Computed values

We ran r2SCAN+rVV10 on BaTe$_2$F$_{10}$ [C2/c] and found that its root-mean-square displacement of Ba along one axis at 0 K is 0.040 Å, its root-mean-square displacement of Te along one axis at 0 K is 0.038 Å and its root-mean-square displacement of F along one axis at 0 K is 0.070 Å.